First-principles data

formula; space group; case; method; density of electronic states g(E) within roughly 0.4 eV on either side of the Fermi level [states/eV per atom]
YAuSi; P31m; Ag substituting for Au, 1 in 9; HSE06; 0.133